Calculated properties

| Compound | Space group | Functional | Remark | net spin moment [μB/atom] |
|---|---|---|---|---|
| RbTlIn$_{6}$Ga$_{4}$O$_{16}$ | P2/m, monoclinic | r2SCAN meta-GGA | - | 0.00 |
| CsSr7Ni12 | P3m1 | r2SCAN+rVV10 | the magnetic order is undecided | 0.15 |
| SrTeI$_{6}$ | R$\bar{3}$, rhombohedral | r2SCAN meta-GGA | - | 0.00 |
| TlBa$_{4}$Ti$_{2}$Ta$_{3}$O$_{16}$ | P4/mmm, tetragonal | r2SCAN+rVV10 | - | 0.00 |
| BiSc$_{3}$(BO$_{3}$)$_{4}$ | R$\bar{3}$, rhombohedral | r2SCAN meta-GGA | - | 0.00 |
| La$_{2}$WO$_{6}$ | I4$_{1}$/acd, tetragonal | r2SCAN meta-GGA | - | 0.00 |
| ScTaC$_{2}$ | Pnma, orthorhombic | r2SCAN meta-GGA | - | 0.00 |
| Th$_{2}$BCl$_{2}$ | R$\bar{3}$m, rhombohedral | r2SCAN+rVV10 | - | 0.00 |
| Co$_{18}$Ge$_{17}$B | Cm, monoclinic | r2SCAN meta-GGA | - | 0.00 |
| NaMgSCl | Pnma, orthorhombic | SCAN | - | 0.00 |
| Ti$_{7}$V$_{2}$PbSnC$_{8}$ | P3m1, trigonal | r2SCAN meta-GGA | - | 0.00 |
| Pb$_{15}$RhS$_{32}$ | P1, triclinic | HSE06 hybrid DFT | - | 0.02 |
| Cu2TeS3 | Cc | r2SCAN+rVV10 | - | 0.00 |
| Sc$_{4}$Fe$_{3}$Co$_{5}$ | P$\bar{6}$m2, hexagonal | r2SCAN meta-GGA | - | 1.01 |
| Ni$_{6}$GaO$_{8}$ | Fm$\bar{3}$m, cubic | r2SCAN meta-GGA | the magnetic order is undecided | 0.07 |
| Fe7Rh2Ga | P4/mmm | GGA-PBEsol | - | 1.77 |